Computed values

Calculations on a Ge vacancy near the interface of SiO2 on Si0.75Ge0.25(110) strained to Si (4.8 Å into the Si0.75Ge0.25 from interface 1, at a site bonded to 1 Ge + 3 Si) with r2SCAN (remark: one site in one model; a nearby site is lower; a lower state of another sort isn't counted; the carrier is trapped on other atoms nearby; the same calculation in HSE06 missed its lab check) yield an ε(0/-1) − E_VBM, Si₀.₇₅Ge₀.₂₅ of 0.25 eV.